Calculated properties

tetragonal PdGa₅ (I4/mcm) by r²SCAN => Tc with μ* = 0.10 1.3 K, Tc with μ* = 0.16 0.40 K
cubic Li₂IrIn (F4̄3m) by PBEsol + SOC => Tc with μ* = 0.10 0.00 K, Tc with μ* = 0.16 0.00 K
Sc5Rh4Si10 (P4/mbm) by PBEsol => Tc with μ* = 0.10 7.4 K, Tc with μ* = 0.16 4.3 K
tetragonal ordered Ta₀.₈Nb₀.₂ (I4/m) by r²SCAN => Tc with μ* = 0.10 12 K, Tc with μ* = 0.16 8.5 K
A15 V₃Rh by r²SCAN => Tc with μ* = 0.10 0.00 K, Tc with μ* = 0.16 0.00 K
hexagonal LaNi₄B (P6/mmm) by r²SCAN => Tc with μ* = 0.10 0.00 K, Tc with μ* = 0.16 0.00 K
tetragonal BaAuZn₂Ge (I4mm) by PBEsol + SOC => Tc with μ* = 0.10 0.59 K, Tc with μ* = 0.16 0.11 K
Ni2TiIn (Fm-3m) by r²SCAN => Tc with μ* = 0.10 3.3 K, Tc with μ* = 0.16 1.6 K